Simulation summary

H-covered Si(001)-2×1, band of the bend of SiH bonded to two Si (the higher in wavenumber of 2 such; one mode per cell) at the reacting site after the step H* + H* → H2(g) (with both atoms from the first of two neighbouring top atoms that aren't dimerised (SiH-H and SiH-H); each site atom also has an outer H), 2.4 nm² cell by DFT-PBEsol (remark: not checked against measurements; the product may have lower forms; rough, from few k-points) → infrared band strength per cell, summed over the two in-plane axes 740 km/mol